First-principles data

1. tetragonal IrCePN (#129): DFT (r2SCAN) ΔHf -1.3 eV per atom
2. orthorhombic SrGeH (#63): DFT (r2SCAN) ΔHf -0.6 eV per atom